DFT results

With vdW-DF, we obtain for tetragonal CaCl2(101) surface (13.9-Å-thick slab) a theoretical direct gap E_g,dir of 5.082 eV. In the lab, bulk CaCl2 (Pnnm) shows a band gap of 10.5 eV (single crystal, XPS and quantum yield).
With PBEsol+DMFT, we obtain for La3NiInS7 (P63, hexagonal) (remark: not the ground state) a maximum long-time d-shell magnetic moment in the paramagnetic phase of 1.788 μ_B and a largest instantaneous d-electron local moment of 1.859 μ_B.
With DFT-HSE06, we obtain for Ba2SnPbRh2Ge4 (Amm2, orthorhombic) a theoretical band gap E_g of 0.0 eV.
Calculations on tellurium incorporated on the hafnium sublattice in K2PtCl6-type Rb2HfCl6 (1 of 4 replaced) with MACE-MPA-0 (machine-learned potential) yield a ΔE_sub of 6.4 eV.
Calculations on Y3Cu2 (Cmmm, orthorhombic) with DFT-r2SCAN yield a formation energy from the elements of -0.2 eV atom⁻¹.
Calculations on a (001)-oriented film of ZrIn2 (~14 Å thick, outermost In replaced by Al) with LDA (VWN) yield a DOS near E_F (about ±0.2 eV) of 0.416 states/eV per atom.
With GFN1-xTB (tight binding), we obtain for a neutral molybdenum-site vacancy (site 1 of 2) in NbMo3Se8 (P-6m2, hexagonal) (simulation box of 36 atoms) (remark: doubtful: it relaxed to a cell whose proportions differ from the given one's by over 8%) a DOS near E_F (about ±0.4 eV) of 0.587 states/eV per atom.
Calculations on a neutral copper-site vacancy in Ba3Mg2Cu2Sb4 (P-3m1, trigonal) (simulation box of 44 atoms) with DFT-HSE06 (remark: doubtful) yield a total spin magnetic moment of the cell of 0.000 μ_B and a highest spin magnetic moment among all atomic sites of 0.000 μ_B.